1. CsRbIn₂Br₄ (C2): GW (G₀W₀@PBE) calculated band gap 3.72 eV
2. SrZnGa₂ (001) (Cmcm), t_film = 13.4 Å: optPBE-vdW (remark: doubtful: it includes the strain energy of another functional's geometry) surface energy 0.49 J/m2
3. Hf₂NiCu₃Ga₂ (P3m1), neutral Ga-site vacancy (next to 6 Cu), 32-atom host supercell, chemical potentials taken from the elemental phases: r²SCAN formation energy 2.55 eV
4. V₈Sn (101) (I4/mmm), t_film = 8.6 Å: N12 (remark: doubtful: it includes the strain energy of another functional's geometry) surface energy 2.36 J/m2
5. MnCO3 (P2/c), (001) surface, 11.6 Å film: GGA-PBEsol (remark: not the ground state) net magnetic moment 1.00 μB/atom
6. Cd4Zn4S5Te3 (P3m1), Br substituting for S (site 5 of 5), 1 in 15: TM (remark: doubtful: it includes the strain energy of another functional's geometry) substitution energy 0.77 eV
7. SrNiGe₂ (R3̄m), neutral Ge-on-Ni antisite, 32-atom host supercell, chemical potentials taken from the elemental phases: PET-OMat-S (machine-learned potential) formation energy 1.12 eV
8. HfAuAl (P6̄m2), neutral Hf-site vacancy, 36-atom supercell: r²SCAN (remark: doubtful) density of states within about 0.4 eV of the Fermi level 0.504 states/eV per atom
9. HfSHBr, In-for-Hf substitution in a sheet, substituted fraction x = 1/9: HSEsol (remark: doubtful) electron affinity 6.71 eV
10. ordered Sn₀.₁₂₅Si₀.₈₇₅C (C2), Ge-for-C substitution (site 1 of 4), substituted fraction x = 1/24: HSE (remark: doubtful: the cell isn't fully relaxed) substitution energy 3.69 eV
11. Ag₂HgSiSe₄ (Pmn2₁): PET-MAD-S 1.6 (machine-learned potential) volume 25.8 Å³/atom
12. TaNbP2 (Pc), Sb substituting for P (next to 1 Nb and 5 Ta), 1 in 16: HSE calculated gap between filled and empty levels 0.000 eV